SrLa2Sc2O7 (I4/mmm) / PBE0 / ΔEf -3.51 eV per atom
K2NiP2 (Pnma) / DFT (r2SCAN) / ΔEf -0.49 eV per atom
CsHgBi (I-4m2), no spin / DFT (PBE) / ΔEf -0.26 eV per atom
Sr2NiO3Cl (P4/nmm) / DFT (r2SCAN) / ΔEf -2.35 eV per atom
Gd2CBr2 (R-3m) / r2SCAN+rVV10 / ΔEf -1.46 eV per atom
VMo3Ni2B4 (Amm2) / DFT (r2SCAN) / ΔEf -0.50 eV per atom
KCaP (P-6m2) / HSEsol / ΔEf -0.60 eV per atom
YMoN3 (Pnma) / DFT (r2SCAN) / ΔEf -1.11 eV per atom